Relaxed structures from a DFT study of Cr in place of Hf at the 180° domain wall on (010) in polar orthorhombic (Pca21) Hf0.5Zr0.5O2

They can include metastable forms and reference structures, such as a clean host or a free molecule. Learned potentials proposed many of the starting structures, and made any amorphous part.

The defect with the wall at one place (CrHf27O112Zr28, charge -1, net moment 3 μB), relaxed in r2SCAN+rVV10:
168
Lattice="5.0629 5.2509 0 -5.0629 5.2509 0 0.001 0.0001 35.2089" pbc="T T T"
O -1.268 1.372 0.222
O -3.815 6.499 0.225
O 1.247 6.499 0.225
O -1.267 6.623 0.221
Hf 0.026 2.799 1.144
Zr -2.507 5.073 1.149
Zr 2.556 5.073 1.149
Hf 0.026 8.051 1.144
O 1.9 3.271 2.113
O -0.622 4.552 2.14
O 1.899 8.522 2.113
O -0.622 9.803 2.14
O -0.608 1.931 2.882
O -3.151 5.896 2.907
O 1.911 5.896 2.907
O -0.608 7.182 2.882
Zr -2.488 7.703 3.846
Zr 2.575 7.703 3.846
Hf 0.043 0.171 3.853
Hf 0.043 5.422 3.853
O -1.219 3.858 4.82
O -3.765 4.013 4.818
O 1.298 4.013 4.818
O -1.219 9.109 4.82
O 1.3 1.389 5.236
O -1.215 6.482 5.233
O 3.847 6.482 5.233
O 1.301 6.64 5.236
Hf 0.038 2.797 6.19
Zr -2.493 5.081 6.197
Zr 2.569 5.081 6.197
Hf 0.038 8.047 6.19
O 1.899 3.277 7.147
O 1.899 8.528 7.147
O -0.619 4.556 7.172
O -0.619 9.807 7.172
O -0.635 1.933 7.912
O -3.176 5.898 7.941
O 1.887 5.898 7.941
O -0.636 7.184 7.912
Hf 0.007 0.181 8.899
Hf 0.007 5.432 8.899
Zr -2.526 7.703 8.895
Zr 2.537 7.703 8.895
O 1.226 3.881 9.828
O -1.29 4.004 9.83
O 3.773 4.004 9.83
O 1.226 9.132 9.828
O 1.256 1.375 10.271
O -1.259 6.51 10.274
O 3.804 6.51 10.274
O 1.256 6.626 10.271
Hf -0.038 2.808 11.217
Zr -2.568 5.079 11.225
Zr 2.495 5.079 11.224
Hf -0.038 8.059 11.217
O -1.915 3.276 12.163
O 3.148 3.276 12.164
O 0.606 4.563 12.191
O 0.606 9.814 12.192
O 0.597 1.931 12.928
O 0.597 7.182 12.928
O -1.922 5.911 12.953
O 3.14 5.91 12.953
Hf -0.065 0.175 13.927
Hf -0.064 5.426 13.926
Zr -2.597 7.716 13.922
Zr 2.467 7.715 13.922
O 1.183 3.858 14.876
O -1.333 4.029 14.873
O 3.73 4.03 14.876
O 1.184 9.109 14.877
O -1.319 1.404 15.28
O -3.865 6.483 15.277
O 1.197 6.485 15.277
O -1.318 6.654 15.279
Hf -0.066 2.804 16.271
Zr -2.595 5.09 16.275
Zr 2.463 5.092 16.281
Hf -0.065 8.051 16.269
O -1.904 3.298 17.226
O 3.16 3.299 17.222
O 0.611 4.553 17.249
O 0.623 9.795 17.253
O 0.632 1.912 17.938
O 0.625 7.168 17.947
O -1.893 5.933 17.966
O 3.172 5.938 17.967
Hf -0.06 0.179 18.967
Hf -0.072 5.427 18.987
Zr -2.583 7.716 18.971
Zr 2.462 7.73 18.977
O 1.179 3.851 19.905
O -1.347 4.042 19.925
O 3.729 4.04 19.903
O 1.171 9.108 19.944
O -1.314 1.408 20.308
O -3.863 6.486 20.307
O 1.203 6.483 20.315
O -1.312 6.664 20.318
Hf -0.058 2.792 21.314
Zr 2.472 5.081 21.292
Zr -2.634 5.096 21.362
Hf -0.067 8.078 21.353
O 3.131 3.269 22.229
O -1.892 3.293 22.251
O 0.638 4.533 22.273
O 0.598 9.817 22.344
O 0.618 1.895 22.997
O -1.822 5.917 23.006
O 3.171 5.903 22.991
O 0.673 7.162 22.989
Cr -0.217 0.311 23.88
Hf 0.02 5.418 23.994
Zr -2.546 7.674 23.996
Zr 2.53 7.724 23.998
O 1.292 3.86 24.933
O -1.217 4.014 24.938
O 3.874 4.036 24.892
O 1.352 9.01 25.053
O -1.229 1.382 25.305
O -1.235 6.635 25.343
O 1.279 6.442 25.351
O -3.78 6.501 25.375
Hf 0.039 2.776 26.285
Zr -2.555 5.078 26.269
Zr 2.6 5.067 26.265
Hf 0.024 8.05 26.276
O -1.79 3.279 27.295
O 0.729 4.516 27.311
O -1.825 8.535 27.264
O 0.695 9.776 27.343
O 0.685 1.912 28.029
O -1.842 5.902 28.035
O 3.24 5.908 28.026
O 0.686 7.159 28.011
Hf 0 0.165 29
Hf -0.001 5.405 28.964
Zr -2.531 7.697 28.97
Zr 2.531 7.703 28.965
O 1.262 3.842 29.983
O -1.254 4.014 29.981
O 3.805 4.011 29.973
O 1.263 9.094 29.988
O -1.278 1.389 30.387
O -3.818 6.474 30.394
O 1.238 6.463 30.379
O -1.276 6.639 30.383
Hf -0.01 2.791 31.323
Zr -2.537 5.074 31.329
Zr 2.517 5.075 31.326
Hf -0.01 8.035 31.321
O -1.872 3.273 32.309
O 0.644 4.544 32.334
O -1.873 8.523 32.306
O 0.643 9.796 32.331
O 0.641 1.929 33.072
O -1.88 5.891 33.099
O 3.181 5.89 33.097
O 0.644 7.177 33.068
Hf -0.008 0.172 34.03
Hf -0.007 5.424 34.033
Zr -2.538 7.697 34.023
Zr 2.526 7.696 34.025
O -1.236 3.88 34.988
O -3.783 3.99 34.99
O 1.28 3.991 34.991
O -1.236 9.131 34.988

The defect with the wall at one place (CrHf27O112Zr28, charge -1, net moment 3 μB), relaxed in r2SCAN+rVV10:
168
Lattice="5.0629 5.2509 0 -5.0629 5.2509 0 0.001 0.0001 35.2089" pbc="T T T"
O -1.194 1.375 0.221
O -3.742 6.509 0.224
O 1.321 6.51 0.224
O -1.194 6.626 0.221
Hf 0.1 2.807 1.167
Zr -2.434 5.078 1.174
Zr 2.629 5.078 1.174
Hf 0.1 8.058 1.167
O -3.086 3.275 2.113
O 1.977 3.275 2.113
O -0.545 4.562 2.141
O -0.545 9.813 2.141
O -0.535 1.931 2.877
O -3.079 5.91 2.902
O 1.983 5.91 2.902
O -0.536 7.181 2.877
Hf 0.127 0.175 3.877
Hf 0.125 5.426 3.875
Zr -2.405 7.714 3.871
Zr 2.658 7.715 3.872
O -1.122 3.857 4.826
O -3.668 4.029 4.825
O 1.395 4.029 4.823
O -1.122 9.108 4.827
O -1.136 1.232 5.226
O -1.135 6.485 5.227
O -3.683 6.654 5.229
O 1.38 6.653 5.229
Hf 0.127 2.803 6.221
Zr -2.401 5.091 6.231
Zr 2.656 5.09 6.224
Hf 0.127 8.05 6.218
O -3.098 3.299 7.171
O 1.966 3.297 7.175
O -0.549 4.553 7.198
O -0.561 9.795 7.203
O -0.571 1.911 7.887
O -3.11 5.937 7.917
O 1.955 5.932 7.916
O -0.563 7.168 7.896
Hf 0.121 0.178 8.916
Hf 0.134 5.426 8.936
Zr -2.4 7.729 8.926
Zr 2.645 7.715 8.921
O -1.117 3.85 9.854
O -3.667 4.039 9.853
O 1.409 4.042 9.874
O -1.109 9.108 9.894
O -1.138 1.235 10.257
O -1.141 6.482 10.265
O -3.687 6.659 10.257
O 1.374 6.664 10.268
Zr -2.409 5.081 11.241
Hf 0.12 2.792 11.263
Zr 2.696 5.096 11.311
Hf 0.129 8.078 11.303
O -3.068 3.268 12.178
O 1.954 3.292 12.2
O -0.575 4.532 12.222
O -0.535 9.817 12.294
O -0.556 1.895 12.946
O -3.109 5.902 12.94
O -0.61 7.161 12.939
O 1.885 5.916 12.956
Cr 0.279 0.311 13.83
Hf 0.043 5.418 13.943
Zr -2.467 7.723 13.947
Zr 2.608 7.673 13.945
O -3.812 4.035 14.841
O -1.229 3.859 14.882
O 1.279 4.014 14.888
O -1.29 9.008 15.003
O 1.292 1.382 15.255
O -1.216 6.441 15.301
O 3.843 6.5 15.323
O 1.298 6.634 15.292
Hf 0.024 2.775 16.235
Zr -2.537 5.065 16.214
Zr 2.618 5.077 16.218
Hf 0.038 8.048 16.226
O 1.853 3.278 17.244
O 1.888 8.534 17.213
O -0.666 4.515 17.261
O -0.632 9.775 17.292
O -0.622 1.91 17.978
O -3.177 5.907 17.975
O 1.904 5.901 17.984
O -0.624 7.158 17.96
Hf 0.063 0.164 18.949
Hf 0.063 5.404 18.914
Zr -2.469 7.702 18.914
Zr 2.593 7.696 18.919
O -1.199 3.841 19.933
O -3.742 4.009 19.923
O 1.317 4.012 19.931
O -1.201 9.093 19.938
O -1.175 6.462 20.329
O 3.881 6.473 20.343
O -3.722 6.638 20.337
O 1.338 6.638 20.333
Hf 0.072 2.789 21.273
Zr -2.455 5.074 21.276
Zr 2.6 5.073 21.278
Hf 0.072 8.034 21.27
O -3.127 3.271 22.255
O 1.935 3.272 22.259
O -0.581 4.543 22.283
O -0.58 9.794 22.281
O -0.578 1.927 23.021
O -3.118 5.888 23.047
O 1.943 5.89 23.048
O -0.581 7.176 23.017
Hf 0.071 0.171 23.979
Hf 0.07 5.422 23.983
Zr -2.463 7.695 23.974
Zr 2.601 7.696 23.973
O 1.299 3.879 24.938
O -1.217 3.99 24.94
O 3.846 3.989 24.939
O 1.299 9.13 24.937
O -1.186 1.247 25.384
O -1.185 6.498 25.384
O -3.733 6.622 25.38
O 1.329 6.622 25.38
Hf 0.036 2.798 26.302
Zr -2.494 5.072 26.308
Zr 2.569 5.072 26.307
Hf 0.036 8.05 26.302
O -1.838 3.27 27.271
O -4.379 4.551 27.299
O 0.684 4.551 27.299
O -1.837 8.521 27.271
O 0.67 1.93 28.04
O 0.67 7.181 28.04
O -1.849 5.895 28.065
O 3.214 5.895 28.065
Hf 0.019 0.17 29.012
Hf 0.019 5.421 29.011
Zr -2.512 7.702 29.005
Zr 2.55 7.702 29.005
O 1.281 3.857 29.979
O -1.236 4.012 29.977
O 3.827 4.012 29.977
O 1.281 9.108 29.979
O -1.238 1.388 30.394
O -3.785 6.481 30.391
O 1.278 6.481 30.391
O -1.238 6.639 30.394
Hf 0.024 2.796 31.348
Hf 0.024 8.047 31.348
Zr -2.507 5.08 31.356
Zr 2.556 5.08 31.356
O -1.837 3.276 32.306
O -4.381 4.555 32.33
O 0.681 4.555 32.33
O -1.837 8.527 32.306
O 0.698 1.933 33.071
O -1.825 5.897 33.099
O 3.238 5.897 33.099
O 0.698 7.183 33.071
Hf 0.055 0.18 34.057
Hf 0.055 5.431 34.058
Zr -2.474 7.702 34.053
Zr 2.588 7.702 34.053
O -1.164 3.881 34.986
O -3.711 4.003 34.989
O 1.352 4.003 34.988
O -1.164 9.132 34.987

The defect with the wall at one place (CrHf27O112Zr28, charge -1, net moment 3 μB), relaxed in r2SCAN+rVV10:
168
Lattice="5.0629 5.2509 0 -5.0629 5.2509 0 0.001 0.0001 35.2089" pbc="T T T"
O -1.276 1.372 0.223
O -3.824 6.503 0.226
O 1.239 6.503 0.226
O -1.276 6.623 0.223
Hf 0.016 2.802 1.158
Zr -2.517 5.075 1.164
Zr 2.546 5.075 1.164
Hf 0.016 8.053 1.158
O 1.891 3.271 2.114
O -0.63 4.557 2.141
O 1.891 8.522 2.114
O -0.63 9.808 2.141
O -0.622 1.931 2.882
O -3.166 5.901 2.908
O 1.897 5.9 2.908
O -0.622 7.182 2.882
Hf 0.029 0.173 3.867
Hf 0.029 5.424 3.867
Zr -2.502 7.706 3.861
Zr 2.561 7.706 3.861
O -1.228 3.86 4.821
O -3.774 4.016 4.819
O 1.289 4.016 4.819
O -1.228 9.111 4.821
O 1.283 1.391 5.236
O -1.233 6.486 5.234
O 3.83 6.486 5.233
O 1.284 6.641 5.237
Hf 0.025 2.8 6.204
Zr -2.506 5.083 6.213
Zr 2.557 5.082 6.212
Hf 0.025 8.051 6.204
O 1.887 3.277 7.149
O 1.888 8.528 7.149
O -0.631 4.561 7.172
O -0.631 9.812 7.173
O -0.654 1.934 7.913
O -3.194 5.903 7.942
O 1.869 5.903 7.941
O -0.653 7.185 7.913
Hf -0.01 0.184 8.914
Hf -0.009 5.434 8.912
Zr -2.542 7.707 8.91
Zr 2.521 7.706 8.91
O 1.208 3.883 9.829
O -1.308 4.008 9.83
O 3.755 4.009 9.832
O 1.208 9.134 9.83
O 1.238 1.376 10.272
O -1.277 6.515 10.275
O 3.785 6.516 10.276
O 1.238 6.628 10.272
Hf -0.053 2.814 11.234
Zr -2.581 5.08 11.236
Zr 2.477 5.083 11.243
Hf -0.053 8.06 11.232
O -1.931 3.278 12.166
O 3.134 3.279 12.162
O 0.587 4.572 12.192
O 0.598 9.815 12.195
O 0.595 1.931 12.926
O 0.588 7.188 12.934
O -1.929 5.915 12.953
O 3.136 5.92 12.954
Hf -0.067 0.182 13.932
Zr -2.59 7.711 13.936
Zr 2.456 7.725 13.941
Hf -0.078 5.431 13.951
O 1.177 3.858 14.862
O -1.349 4.033 14.881
O 3.727 4.031 14.861
O 1.169 9.115 14.901
O -1.317 1.402 15.276
O -3.866 6.49 15.274
O 1.2 6.487 15.283
O -1.316 6.658 15.287
Hf -0.06 2.793 16.273
Zr -2.636 5.095 16.322
Zr 2.47 5.079 16.252
Hf -0.069 8.079 16.313
O -1.897 3.291 17.209
O 3.127 3.268 17.189
O 0.633 4.534 17.231
O 0.593 9.818 17.303
O 0.612 1.897 17.959
O -1.828 5.914 17.97
O 3.164 5.9 17.954
O 0.666 7.163 17.954
Cr -0.22 0.311 18.842
Hf 0.017 5.418 18.955
Zr -2.548 7.672 18.956
Zr 2.527 7.722 18.958
O 1.291 3.858 19.894
O -1.218 4.013 19.899
O 3.875 4.034 19.853
O 1.353 9.006 20.016
O -1.231 1.382 20.267
O 1.277 6.439 20.312
O -3.783 6.496 20.333
O -1.237 6.634 20.304
Hf 0.039 2.774 21.247
Zr -2.555 5.076 21.23
Zr 2.6 5.065 21.226
Hf 0.025 8.046 21.238
O -1.821 8.535 22.228
O -1.785 3.279 22.259
O 0.734 4.512 22.275
O 0.7 9.771 22.307
O 0.688 1.907 22.988
O -1.838 5.901 22.994
O 3.243 5.907 22.985
O 0.69 7.155 22.97
Hf -0.001 5.401 23.925
Zr -2.53 7.696 23.931
Zr 2.531 7.702 23.926
Hf 0 0.162 23.96
O -1.252 4.017 24.95
O 3.806 4.014 24.942
O 1.263 3.834 24.951
O 1.265 9.086 24.957
O -1.278 1.394 25.345
O 1.238 6.453 25.337
O -1.275 6.645 25.341
O -3.818 6.464 25.351
Hf -0.004 2.784 26.288
Zr -2.532 5.076 26.294
Zr 2.522 5.077 26.291
Hf -0.004 8.028 26.286
O -1.837 3.289 27.297
O 0.681 4.522 27.322
O -1.838 8.538 27.292
O 0.68 9.773 27.32
O 0.664 1.905 28.014
O -1.854 5.909 28.039
O 3.206 5.908 28.038
O 0.667 7.154 28.01
Hf -0.022 0.159 28.993
Hf -0.021 5.41 28.996
Zr -2.554 7.703 28.986
Zr 2.51 7.702 28.987
O 1.236 3.844 29.986
O -1.281 4.016 29.983
O 3.782 4.016 29.982
O 1.236 9.094 29.985
O -1.293 1.389 30.388
O -3.84 6.47 30.386
O 1.223 6.471 30.386
O -1.293 6.641 30.387
Hf -0.03 2.79 31.337
Zr -2.562 5.077 31.343
Zr 2.501 5.077 31.343
Hf -0.031 8.041 31.337
O -1.893 3.272 32.309
O 0.625 4.548 32.334
O -1.893 8.524 32.309
O 0.625 9.799 32.334
O 0.631 1.927 33.071
O -1.892 5.894 33.099
O 3.171 5.894 33.099
O 0.631 7.178 33.071
Hf -0.019 0.174 34.046
Hf -0.019 5.425 34.046
Zr -2.549 7.698 34.04
Zr 2.514 7.698 34.04
O -1.245 3.88 34.989
O -3.792 3.995 34.992
O 1.271 3.995 34.992
O -1.245 9.131 34.989

The defect with the wall at one place (CrHf27O112Zr28, charge -1, net moment 3 μB), relaxed in r2SCAN+rVV10:
168
Lattice="5.0629 5.2509 0 -5.0629 5.2509 0 0.001 0.0001 35.2089" pbc="T T T"
O -1.272 1.372 0.222
O -3.819 6.503 0.226
O 1.243 6.503 0.226
O -1.272 6.622 0.222
Hf 0.021 2.801 1.158
Zr -2.512 5.075 1.164
Zr 2.551 5.075 1.164
Hf 0.021 8.052 1.158
O 1.894 3.272 2.116
O -0.627 4.554 2.144
O 1.894 8.523 2.116
O -0.627 9.805 2.144
O -0.616 1.929 2.881
O -3.16 5.901 2.906
O 1.903 5.901 2.906
O -0.617 7.18 2.881
Hf 0.04 0.171 3.867
Hf 0.04 5.422 3.867
Zr -2.491 7.707 3.861
Zr 2.572 7.707 3.861
O -1.216 3.854 4.829
O -3.762 4.021 4.827
O 1.3 4.021 4.827
O -1.216 9.105 4.828
O 1.294 1.398 5.233
O -1.222 6.477 5.23
O 3.841 6.478 5.23
O 1.294 6.649 5.233
Hf 0.034 2.795 6.208
Zr -2.498 5.086 6.217
Zr 2.566 5.086 6.217
Hf 0.034 8.046 6.209
O 1.871 3.293 7.174
O -0.65 4.541 7.2
O 1.871 8.543 7.174
O -0.649 9.793 7.199
O -0.659 1.912 7.896
O -3.202 5.922 7.922
O 1.86 5.923 7.922
O -0.66 7.163 7.895
Hf 0.021 0.171 8.917
Hf 0.022 5.422 8.915
Zr -2.51 7.715 8.912
Zr 2.555 7.713 8.911
O -1.227 3.854 9.866
O -3.772 4.027 9.864
O 1.289 4.03 9.863
O -1.227 9.106 9.863
O 1.276 1.398 10.269
O -1.239 6.484 10.266
O 3.823 6.485 10.267
O 1.277 6.65 10.27
Hf 0.025 2.804 11.259
Zr -2.506 5.085 11.265
Zr 2.552 5.088 11.271
Hf 0.022 8.053 11.255
O 1.888 3.277 12.187
O -0.637 4.565 12.217
O 1.876 8.534 12.199
O -0.635 9.817 12.209
O -0.668 1.934 12.95
O -0.667 7.182 12.948
O -3.207 5.908 12.977
O 1.857 5.911 12.985
Hf -0.015 0.188 13.956
Hf -0.027 5.44 13.975
Zr -2.542 7.704 13.962
Zr 2.508 7.717 13.97
O 1.199 3.881 14.856
O -1.323 4.013 14.877
O 3.751 4.013 14.857
O 1.194 9.143 14.891
O 1.228 1.377 15.308
O -1.29 6.52 15.321
O 3.779 6.517 15.311
O 1.227 6.632 15.321
Hf -0.054 2.802 16.279
Zr -2.617 5.091 16.316
Zr 2.479 5.069 16.253
Hf -0.055 8.094 16.317
O 3.105 3.249 17.169
O -1.928 3.272 17.188
O 0.607 4.554 17.215
O 0.57 9.838 17.282
O 0.571 1.916 17.985
O -1.864 5.896 17.997
O 3.12 5.884 17.981
O 0.626 7.184 17.984
Cr -0.243 0.312 18.841
Hf 0.009 5.423 18.96
Zr -2.558 7.668 18.96
Zr 2.517 7.723 18.963
O 3.864 4.026 19.85
O 1.283 3.866 19.89
O -1.225 4.007 19.896
O 1.343 9.015 20.012
O -1.238 1.378 20.273
O 1.272 6.446 20.32
O -3.786 6.506 20.342
O -1.243 6.63 20.312
Hf 0.033 2.776 21.246
Zr -2.561 5.077 21.23
Zr 2.593 5.065 21.226
Hf 0.019 8.049 21.238
O -1.83 8.535 22.227
O -1.795 3.28 22.256
O 0.725 4.515 22.273
O 0.69 9.775 22.305
O 0.678 1.912 22.991
O -1.848 5.9 22.997
O 3.233 5.907 22.987
O 0.68 7.159 22.973
Hf -0.006 5.404 23.925
Zr -2.536 7.697 23.931
Zr 2.526 7.702 23.926
Hf -0.006 0.164 23.96
O -1.257 4.017 24.949
O 3.802 4.014 24.942
O 1.259 3.837 24.951
O 1.26 9.089 24.956
O -1.282 1.395 25.345
O 1.234 6.455 25.337
O -1.279 6.646 25.342
O -3.822 6.466 25.352
Hf -0.007 2.785 26.288
Zr -2.536 5.077 26.294
Zr 2.519 5.078 26.291
Hf -0.007 8.03 26.286
O -1.84 3.29 27.297
O 0.678 4.523 27.322
O -1.841 8.539 27.292
O 0.677 9.774 27.32
O 0.662 1.907 28.015
O -1.856 5.91 28.039
O 3.205 5.908 28.038
O 0.666 7.155 28.01
Hf -0.023 0.16 28.993
Hf -0.022 5.411 28.997
Zr -2.555 7.704 28.986
Zr 2.509 7.703 28.987
O 1.236 3.845 29.986
O -1.281 4.016 29.983
O 3.782 4.016 29.982
O 1.236 9.095 29.985
O -1.293 1.39 30.388
O -3.84 6.471 30.386
O 1.223 6.471 30.386
O -1.293 6.642 30.387
Hf -0.03 2.79 31.337
Zr -2.561 5.078 31.343
Zr 2.502 5.077 31.344
Hf -0.03 8.041 31.337
O -1.891 3.273 32.31
O 0.627 4.548 32.334
O -1.891 8.524 32.309
O 0.626 9.799 32.334
O 0.634 1.927 33.071
O -1.889 5.894 33.099
O 3.174 5.894 33.099
O 0.633 7.178 33.071
Hf -0.015 0.174 34.047
Hf -0.015 5.425 34.046
Zr -2.545 7.698 34.041
Zr 2.518 7.698 34.04
O -1.24 3.879 34.99
O -3.787 3.995 34.992
O 1.276 3.995 34.992
O -1.24 9.13 34.99

The defect with the wall at one place (CrHf27O112Zr28, charge -1, net moment 3 μB), relaxed in r2SCAN+rVV10:
168
Lattice="5.0629 5.2509 0 -5.0629 5.2509 0 0.001 0.0001 35.2089" pbc="T T T"
O -1.223 1.375 0.22
O -3.77 6.505 0.221
O 1.293 6.505 0.221
O -1.223 6.627 0.22
Hf 0.075 2.803 1.153
Zr -2.458 5.075 1.157
Zr 2.604 5.075 1.157
Hf 0.075 8.054 1.153
O -3.109 3.271 2.111
O 1.953 3.271 2.111
O -0.569 4.554 2.14
O -0.569 9.805 2.14
O -0.55 1.924 2.876
O -3.095 5.9 2.9
O 1.968 5.9 2.9
O -0.55 7.175 2.876
Hf 0.112 0.165 3.862
Hf 0.112 5.416 3.862
Zr -2.419 7.704 3.854
Zr 2.644 7.704 3.854
O -1.139 3.846 4.824
O -3.686 4.016 4.822
O 1.377 4.016 4.822
O -1.139 9.097 4.824
O -1.145 1.22 5.225
O -1.145 6.471 5.225
O -3.691 6.642 5.227
O 1.372 6.642 5.227
Hf 0.115 2.786 6.204
Zr -2.416 5.077 6.21
Zr 2.648 5.077 6.21
Hf 0.115 8.037 6.204
O -3.108 3.283 7.171
O 1.955 3.283 7.171
O -0.566 4.53 7.197
O -0.566 9.781 7.197
O -0.566 1.897 7.889
O -3.11 5.913 7.914
O 1.953 5.913 7.914
O -0.566 7.148 7.888
Hf 0.125 0.154 8.911
Hf 0.125 5.405 8.91
Zr -2.406 7.702 8.904
Zr 2.657 7.703 8.904
O -1.117 3.832 9.867
O -3.665 4.019 9.865
O 1.398 4.018 9.865
O -1.118 9.082 9.868
O -1.133 1.209 10.257
O -1.132 6.46 10.258
O -3.679 6.64 10.26
O 1.384 6.639 10.259
Hf 0.132 2.781 11.257
Zr -2.397 5.071 11.266
Zr 2.663 5.07 11.262
Hf 0.132 8.027 11.259
O -3.091 3.274 12.206
O 1.97 3.275 12.213
O -0.549 4.527 12.239
O -0.554 9.774 12.238
O -0.565 1.885 12.923
O -0.56 7.14 12.932
O -3.108 5.913 12.953
O 1.958 5.908 12.952
Hf 0.127 0.151 13.956
Hf 0.137 5.394 13.973
Zr -2.401 7.7 13.962
Zr 2.658 7.693 13.955
O -1.108 3.821 14.9
O -3.658 4.008 14.879
O 1.413 4.011 14.911
O -1.106 9.08 14.915
O -1.131 1.211 15.296
O -1.132 6.455 15.303
O -3.681 6.628 15.302
O 1.389 6.625 15.304
Hf 0.125 2.756 16.324
Zr -2.404 5.052 16.29
Zr 2.699 5.068 16.334
Hf 0.145 8.041 16.313
O -3.037 3.24 17.196
O 1.986 3.262 17.222
O -0.543 4.515 17.256
O -0.478 9.792 17.258
O -0.54 1.837 18.015
O -3.1 5.895 17.996
O 1.913 5.887 18.008
O -0.598 7.157 17.978
Cr -4.79 5.405 18.843
Hf 0.044 5.439 18.981
Zr 2.633 7.645 18.987
Zr -2.479 7.721 18.993
O 1.285 9.126 19.841
O 1.275 3.881 19.896
O -1.238 4.021 19.898
O 3.83 4.042 19.886
O 1.256 1.335 20.294
O 1.267 6.62 20.324
O -1.236 6.532 20.352
O -1.293 1.363 20.463
Hf -0.003 2.792 21.247
Zr -2.554 5.089 21.241
Zr 2.572 5.105 21.243
Hf 0.005 8.11 21.214
O -1.853 8.549 22.226
O -1.867 3.325 22.254
O 0.665 4.564 22.255
O 0.659 9.818 22.255
O 0.644 1.942 22.992
O -1.891 5.92 23.013
O 0.636 7.207 22.981
O 3.176 5.904 23.05
Hf -0.021 5.442 23.924
Zr -2.546 7.722 23.936
Zr 2.506 7.716 23.937
Hf -0.02 0.188 23.958
O 1.252 3.869 24.942
O -1.264 4.035 24.944
O 3.799 4.03 24.945
O 1.249 9.123 24.944
O -3.829 6.491 25.347
O 1.228 6.488 25.344
O -1.286 6.668 25.346
O -1.28 1.413 25.357
Hf -0.007 2.809 26.286
Zr -2.537 5.1 26.289
Zr 2.519 5.101 26.289
Hf -0.009 8.053 26.287
O -1.841 3.31 27.29
O 0.681 4.545 27.317
O -1.841 8.56 27.29
O 0.681 9.794 27.315
O 0.669 1.928 28.012
O -1.848 5.925 28.037
O 3.211 5.923 28.039
O 0.67 7.178 28.013
Hf -0.008 0.178 28.992
Hf -0.007 5.43 28.995
Zr -2.539 7.718 28.984
Zr 2.525 7.718 28.985
O 1.256 3.861 29.982
O -1.259 4.029 29.98
O 3.804 4.029 29.98
O 1.256 9.111 29.981
O -1.272 1.404 30.386
O -3.819 6.484 30.383
O 1.245 6.485 30.384
O -1.272 6.655 30.385
Hf -0.003 2.801 31.336
Zr -2.536 5.09 31.34
Zr 2.528 5.09 31.34
Hf -0.003 8.052 31.335
O -1.86 3.284 32.306
O 0.66 4.556 32.331
O -1.86 8.535 32.306
O 0.66 9.807 32.331
O 0.671 1.936 33.067
O -1.85 5.9 33.096
O 3.213 5.9 33.096
O 0.671 7.187 33.068
Hf 0.028 0.181 34.045
Hf 0.028 5.432 34.044
Zr -2.501 7.703 34.037
Zr 2.562 7.703 34.037
O -1.191 3.882 34.984
O -3.739 4 34.988
O 1.324 4 34.988
O -1.191 9.133 34.984
